LDA gives polar orthorhombic (Pca21) ZrO2 with Ce on 6.25% of the cation sites ((111) film at -1% biaxial strain, one quasi-random Zr30Ce2O64 cell, lowest unconstrained path found for polarization reversal in 32 formula units) (remark: not checked against measurements) a polarization reversal barrier of 20.5 meV per formula unit.
HSE06 on r2SCAN+rVV10 geometries gives the polar Pca2₁ phase of Hf0.5Zr0.5O2 with 3.12 cat.% Be and compensating vacancies on 1.56% of O sites (stress-free, one quasi-random Zr16Hf15BeO63 cell, uniform polarization reversal through the tetragonal structure) (remark: not checked against measurements) a polarization reversal barrier of 40.6 meV per formula unit.
PBEsol predicts that Ti-doped polar orthorhombic Hf0.5Zr0.5O2 (Pca2₁) with Ti on 18.8% of cation sites (stress-free, one quasi-random Hf13Zr13Ti6O64 cell, uniform polarization reversal with oxygen crossing the cation planes, through Pbcm) (remark: not checked against measurements) has a polarization reversal barrier of 105.3 meV per formula unit, a ΔE between final and initial polarization states, E_final − E_initial, with dopants kept on their original sites of -1.5 meV per formula unit and a half the switched polarization along c of 70.2 μC/cm².
r²SCAN gives scandium-doped wurtzite AlN (33.3% of cation sites) ((0001) film at -1% biaxial strain, one quasi-random Al32Sc16N48 cell, lowest unconstrained path found for polarization reversal in 48 formula units) (remark: not checked against measurements) a polarization reversal barrier of 63.1 meV per formula unit.
r2SCAN+rVV10 predicts that wurtzite AlN with Sc on 4.17% of the cation sites (stress-free, one quasi-random Al46Sc2N48 cell, uniform polarization reversal through the layered hexagonal structure) (remark: not checked against measurements) has a polarization reversal barrier of 205.0 meV per formula unit and a ΔE between final and initial polarization states, E_final − E_initial, with dopants kept on their original sites of 0.0 meV per formula unit.
r²SCAN predicts that the polar Pca2₁ phase of HfO2 with 12.5 cat.% Sc and 12.5 cat.% Nb (stress-free, one quasi-random Hf24Sc4Nb4O64 cell, uniform polarization reversal with oxygen crossing the cation planes, through Pbcm) (remark: not checked against measurements) has a polarization reversal barrier of 159.0 meV per formula unit, a ΔE between final and initial polarization states, E_final − E_initial, with dopants kept on their original sites of 1.5 meV per formula unit and a half the switched polarization along c of 69.4 μC/cm².
r²SCAN gives Hf0.5Zr0.5O2 with tungsten on 6.25% of its cation sites and charge-compensating vacancies on 3.12% of its cation sites, in the polar orthorhombic Pca2_1 phase (stress-free, one quasi-random Zr15Hf14W2O64 cell, uniform polarization reversal through the tetragonal structure) (remark: not checked against measurements; the tetragonal structure is distorted) a polarization reversal barrier of 46.6 meV per formula unit, a ΔE between final and initial polarization states, E_final − E_initial, with dopants kept on their original sites of 2.8 meV per formula unit and a half the switched polarization along c of 51.4 μC/cm².
PBEsol predicts that B-doped wurtzite AlN with B on 25% of cation sites, confined to alternate (0001) planes (stress-free, Al36B12N48 cell, lowest unconstrained path found for polarization reversal in 48 formula units) (remark: not checked against measurements) has a polarization reversal barrier of 79.6 meV per formula unit.
r²SCAN gives wurtzite GaN with Yb on 25% of the cation sites (stress-free, one quasi-random Ga36Yb12N48 cell, lowest unconstrained path found for polarization reversal in 48 formula units) (remark: not checked against measurements) a polarization reversal barrier of 79.6 meV per formula unit.
LDA predicts that ferroelectric Pca21-phase HfO2 with uncompensated V_O (6.25% of O sites) (stress-free, Hf32O60 cell, uniform polarization reversal with the polar and spacer layers swapping roles) (remark: not checked against measurements) has a polarization reversal barrier of 68.9 meV per formula unit, a ΔE between final and initial polarization states, E_final − E_initial, with dopants kept on their original sites of 17.1 meV per formula unit and a half the switched polarization along c of 58.6 μC/cm².
r2SCAN+rVV10 gives lanthanum-doped wurtzite Al0.83Sc0.17N (16.7% of cation sites) (stress-free, one quasi-random Al32Sc8La8N48 cell, uniform polarization reversal through the layered hexagonal structure) (remark: not checked against measurements) a polarization reversal barrier of 216.7 meV per formula unit, a ΔE between final and initial polarization states, E_final − E_initial, with dopants kept on their original sites of -22.8 meV per formula unit and a half the switched polarization along c of 108.7 μC/cm².
LDA gives polar orthorhombic (Pca21) HfO2 with Y on 12.5% of the cation sites, Ge on 6.25% of the cation sites and compensating vacancies on 3.12% of the O sites (stress-free, one quasi-random Hf26Y4Ge2O62 cell, uniform polarization reversal with the polar and spacer layers swapping roles) (remark: not checked against measurements) a polarization reversal barrier of 35.8 meV per formula unit, a ΔE between final and initial polarization states, E_final − E_initial, with dopants kept on their original sites of 22.1 meV per formula unit and a half the switched polarization along c of 43.2 μC/cm².
r2SCAN+rVV10 predicts that orthorhombic Pca2₁ HfO2 ((011) film at +1% biaxial strain, uniform polarization reversal with the polar and spacer layers swapping roles) (remark: not checked against measurements) has a polarization reversal barrier of 89.0 meV per formula unit, a half the switched polarization along c of 51.4 μC/cm² and a spontaneous polarization Ps perpendicular to the film plane of 35.9 μC/cm².
HSE06 on r2SCAN+rVV10 geometries gives the polar Pca2₁ phase of Hf0.5Zr0.5O2 with 6.25 cat.% Ga and compensating vacancies on 1.56% of O sites ((001) film at 0% biaxial strain, one quasi-random Hf15Zr15Ga2O63 cell, uniform polarization reversal with the polar and spacer layers swapping roles) (remark: not checked against measurements) a polarization reversal barrier of 38.4 meV per formula unit.
r²SCAN predicts that orthorhombic Pca2₁ Hf0.5Zr0.5O2 ((001) film at +3% biaxial strain, one quasi-random Hf16Zr16O64 cell, lowest unconstrained path found for polarization reversal in 32 formula units) (remark: not checked against measurements; the path passes a structure below both polar states; its saddle is one of uniform reversal) has a polarization reversal barrier of 1.9 meV per formula unit.
LDA predicts that Ce-doped polar orthorhombic HfO2 (Pca2₁) with Ce on 25% of cation sites (stress-free, one quasi-random Hf24Ce8O64 cell, uniform polarization reversal with oxygen crossing the cation planes, through Pbcm) (remark: not checked against measurements) has a polarization reversal barrier of 152.9 meV per formula unit, a ΔE between final and initial polarization states, E_final − E_initial, with dopants kept on their original sites of 2.1 meV per formula unit and a half the switched polarization along c of 78.4 μC/cm².